Computed values

Q: What does r2SCAN+rVV10 with HSE06 band edges give for Y(0001)/LiTaO<sub>3</sub>(10−10)?
A: The electron barrier is 0.54 eV.

Task: estimate the a dielectric-dependent hybrid+SOC result for the La<sub>x</sub>Bi<sub>1−x</sub>ScO<sub>3</sub> (x = 0.5)/K<sub>x</sub>Na<sub>1−x</sub>NbO<sub>3</sub> (x = 0.5) heterojunction, (001) orientation, at the in-plane lattice constant of La<sub>0.5</sub>Y<sub>0.5</sub>Al<sub>0.25</sub>Lu<sub>0.75</sub>O<sub>3</sub>.
Answer: hole barrier from the first layer into the second 0.709 eV, calculated first layer's gap 3.837 eV and calculated second layer's gap 2.883 eV

Q: What does r2SCAN+rVV10 give for face-centered cubic Au(111)/orthorhombic PbO(100) (remark: this method failed a lab check: work of separation)?
A: The work of separation is 0.75 J/m².

Q: What does r2SCAN+rVV10 give for Ir(001)/Ta<sub>3</sub>N<sub>5</sub>(110)?
A: The spacing is 1.62 Å.